First-principles data

With revPBE, we obtain for gallium phosphide an electron band mass of 0.32 m_0. As measured, GaP (F-43m) has an electron mass of 0.25 m_e (n-type, cyclotron mass, B along [100], pulsed-field cyclotron resonance).
With DFT-PBEsol, we obtain for monoclinic LaScTaNbO8 (Cm) (1:1 superlattice) (remark: doubtful) an electron band mass of 1.56 m_0.